Calculated properties

[DFT (r2SCAN)] triclinic La₂Cu₃Pd₃Al in P1: mean nearest-neighbor distance dNN(Cu) = 2.508 Å